Simulation summary

| compound | space group | system | functional | mean outward shift of the defect site's first shell of neighbours [Å] | largest shift of a host atom [Å] |
|---|---|---|---|---|---|
| ordered InGa₀.₅Al₀.₅O₃ | P-6m2, #187 | neutral gallium-on-indium antisite (GaIn), 30-atom supercell | LDA | -0.132 | 0.135 |
| Cd2ZnSeSTe | Pmm2 | neutral Zn-on-Cd antisite (site 1 of 4), 24-atom cell | PBE | -0.160 | 0.169 |
| ordered Hf₀.₅Ti₀.₅GeO₄ | Immm, #71 | neutral hafnium-on-germanium antisite (HfGe), 36-atom supercell | r²SCAN | 0.134 | 0.175 |
| Zr₃N₄ | I-43d, #220 | neutral zirconium-site vacancy (VZr), 28-atom supercell | r²SCAN | 0.449 | 0.824 |
| rutile (TiO₂) | - | neutral oxygen-site vacancy (VO), 24-atom supercell | PBE | 0.329 | 0.394 |
| ordered In₀.₅Ga₀.₅Te | P4/mmm, #123 | neutral gallium-on-tellurium antisite (GaTe) (next to 4 Ga and 2 In), 32-atom supercell | r²SCAN | -0.240 | 0.499 |
| M'-YTaO₄ | - | neutral yttrium-site vacancy (VY), 24-atom supercell | PBE | 0.162 | 0.292 |
| Ag₉Ga₂Sn | P-3, #147 | neutral tin-on-gallium antisite (SnGa), 36-atom supercell | r²SCAN | 0.053 | 0.064 |